Computed values

reaction Nb(NH2)2(g) + e⁻ → Nb(NH2)⁺(g) + NH2⁻(g) + e⁻; r²SCAN-D4//ωB97X-D3(BJ) (remark: not checked against measurements); thermodynamic threshold (T = 0 K): 10.03 eV
gas-phase negative ion formation via e⁻ + BFBr → BBr⁻ + F; CCSD(T)//ωB97X-D3(BJ) (remark: not checked against measurements); thermodynamic threshold (T = 0 K): 5.19 eV
gas-phase dissociative ionization e⁻ + TiCl2(OEt) → TiCl(OEt) + Cl⁺ + 2 e⁻; ωB97M-V//ωB97X-D3(BJ) (remark: not checked against measurements); thermodynamic threshold (T = 0 K): 17.68 eV
the gas-phase dissociative electron attachment e⁻ + SiHFClBr → SiHClBr⁻ + F; ωB97M-V//ωB97X-D3(BJ) (remark: not checked against measurements); thermodynamic threshold (T = 0 K): 4.05 eV
gas-phase dissociative ionization e⁻ + Hf(NMe2)2(OiPr) → Hf(NMe2)(OiPr)⁺ + NMe2 + 2 e⁻; r²SCAN-D4//ωB97X-D3(BJ) (remark: not checked against measurements); thermodynamic threshold (T = 0 K): 9.37 eV
the gas-phase dissociative electron attachment e⁻ + CF3CH2OH → CF2CH2OH⁻ + F, parent molecule: 2,2,2-trifluoroethanol; ωB97M-V//ωB97X-D3(BJ) (remark: not checked against measurements); thermodynamic threshold (T = 0 K): 4.22 eV
gas-phase negative ion formation via e⁻ + CHBrI2 → CHBrI⁻ + I; r²SCAN-D4//ωB97X-D3(BJ) (remark: not checked against measurements); thermodynamic threshold (T = 0 K): 0.04 eV
gas-phase dissociative electron attachment e⁻ + Hf(MeCp)Me → HfMe⁻ + MeCp; r²SCAN-D4//ωB97X-D3(BJ) (remark: not checked against measurements); thermodynamic threshold (T = 0 K): 3.99 eV
the gas-phase dissociative ionization e⁻ + Si2H3 → SiHSiH⁺ + H + 2 e⁻, parent molecule: disilenyl radical; CCSD(T)//ωB97X-D3(BJ) (remark: not checked against measurements); thermodynamic threshold (T = 0 K): 10.27 eV
gas-phase dissociative electron attachment e⁻ + ZrMeF → ZrMe⁻ + F; B2GP-PLYP-D3(BJ)//ωB97X-D3(BJ) (remark: not checked against measurements; a ground state's spin is unsure; spin-contaminated); thermodynamic threshold (T = 0 K): 6.12 eV
gas-phase electron-impact dissociative ionization InBr2I + e⁻ → I⁺ + InBr2 + 2e⁻; r²SCAN-D4//ωB97X-D3(BJ) (remark: not checked against measurements); thermodynamic threshold (T = 0 K): 12.91 eV
gas-phase ion-pair formation e⁻ + Ga(vinyl)3 → Ga(vinyl)2⁺ + C2H3⁻ + e⁻; PBE0-D3(BJ)//ωB97X-D3(BJ) (remark: not checked against measurements); thermodynamic threshold (T = 0 K): 9.01 eV
the gas-phase dissociative ionization e⁻ + MoHCl3 → MoHCl2 + Cl⁺ + 2 e⁻; PBE0-D3(BJ)//ωB97X-D3(BJ) (remark: not checked against measurements); thermodynamic threshold (T = 0 K): 16.85 eV
gas-phase negative ion formation via e⁻ + SnH3Cl → SnH3⁻ + Cl; PBE0-D3(BJ)//ωB97X-D3(BJ) (remark: not checked against measurements); thermodynamic threshold (T = 0 K): 2.09 eV
the gas-phase dissociative ionization e⁻ + IrO(OH)2 → IrO(OH)⁺ + OH + 2 e⁻; r²SCAN-D4//ωB97X-D3(BJ) (remark: not checked against measurements); thermodynamic threshold (T = 0 K): 12.90 eV
the gas-phase dissociative electron attachment e⁻ + GeMe3(NEtMe) → GeMe3⁻ + NEtMe; ωB97M-V//ωB97X-D3(BJ) (remark: not checked against measurements); thermodynamic threshold (T = 0 K): 1.97 eV
the gas-phase dissociative ionization e⁻ + MoHF5 → MoF5 + H⁺ + 2 e⁻; B2GP-PLYP-D3(BJ)//ωB97X-D3(BJ) (remark: not checked against measurements); thermodynamic threshold (T = 0 K): 14.66 eV
the gas-phase ion-pair formation e⁻ + AlH2(OtBu) → AlH(OtBu)⁺ (rearranged) + H⁻ + e⁻; PBE0-D3(BJ)//ωB97X-D3(BJ) (remark: not checked against measurements); thermodynamic threshold (T = 0 K): 9.41 eV
gas-phase negative ion formation via e⁻ + LuH3 → LuH2⁻ + H; PBE0-D3(BJ)//ωB97X-D3(BJ) (remark: not checked against measurements); thermodynamic threshold (T = 0 K): 2.04 eV
the gas-phase ion-pair formation e⁻ + SeMe(NHMe) → SeMe⁻ + NHMe⁺ (rearranged) + e⁻; CCSD(T)//ωB97X-D3(BJ) (remark: not checked against measurements); thermodynamic threshold (T = 0 K): 6.48 eV
gas-phase dissociative electron attachment e⁻ + As(SiMe3)Cl2 → As(SiMe3)Cl⁻ + Cl; r²SCAN-D4//ωB97X-D3(BJ) (remark: not checked against measurements); thermodynamic threshold (T = 0 K): 1.57 eV
electron-induced cleavage of a free Rh(SiH3)(CO) molecule into neutral Rh(SiH3), the CO⁺ fragment ion and 2 outgoing electrons; CCSD(T)//ωB97X-D3(BJ) (remark: not checked against measurements; some of this molecule's thresholds have a large triples correction); thermodynamic threshold (T = 0 K): 16.27 eV
the gas-phase dissociative ionization e⁻ + W(NtBu)2(NMe2) → W(NtBu)(NMe2) + NtBu⁺ (rearranged) + 2 e⁻; B2GP-PLYP-D3(BJ)//ωB97X-D3(BJ) (remark: not checked against measurements; a ground state's spin is unsure); thermodynamic threshold (T = 0 K): 12.22 eV
gas-phase dissociative electron attachment e⁻ + Ta(NtBu)(NEt2)2 → Ta(NtBu)(NEt2)⁻ + NEt2; PBE0-D3(BJ)//ωB97X-D3(BJ) (remark: not checked against measurements); thermodynamic threshold (T = 0 K): 3.34 eV
gas-phase dissociative electron attachment e⁻ + GeMe(OMe)3 → Ge(OMe)3 + CH3⁻; PBE0-D3(BJ)//ωB97X-D3(BJ) (remark: not checked against measurements); thermodynamic threshold (T = 0 K): 3.40 eV
gas-phase dissociative electron attachment e⁻ + Pd(hfac)2 → Pd(hfac)⁻ + hfac, hfac: hexafluoroacetylacetonato; PBE0-D3(BJ)//ωB97X-D3(BJ) (remark: not checked against measurements); thermodynamic threshold (T = 0 K): 1.78 eV
gas-phase dissociative electron attachment e⁻ + GaCl2(dmp) → GaCl(dmp)⁻ + Cl, dmp: 3-dimethylaminopropyl; r²SCAN-D4//ωB97X-D3(BJ) (remark: not checked against measurements); thermodynamic threshold (T = 0 K): 3.43 eV
dissociative electron attachment to gas-phase SiF2ClBr yielding Br⁻ and SiF2Cl; ωB97M-V//ωB97X-D3(BJ) (remark: not checked against measurements); thermodynamic threshold (T = 0 K): 0.91 eV
gas-phase ion-pair formation e⁻ + Zn(SMe)2 → Zn(SMe)⁺ + SMe⁻ + e⁻; ωB97M-V//ωB97X-D3(BJ) (remark: not checked against measurements); thermodynamic threshold (T = 0 K): 9.25 eV
gas-phase dissociative electron attachment e⁻ + BMe2Br → BMeBr⁻ + CH3; r²SCAN-D4//ωB97X-D3(BJ) (remark: not checked against measurements); thermodynamic threshold (T = 0 K): 3.58 eV
gas-phase EI fragmentation WHF + e⁻ → [WF]⁺ + H + 2e⁻; PBE0-D3(BJ)//ωB97X-D3(BJ) (remark: not checked against measurements); thermodynamic threshold (T = 0 K): 11.07 eV
the gas-phase dissociative ionization e⁻ + HfHCl3 → HfCl3⁺ + H + 2 e⁻; ωB97M-V//ωB97X-D3(BJ) (remark: not checked against measurements); thermodynamic threshold (T = 0 K): 11.06 eV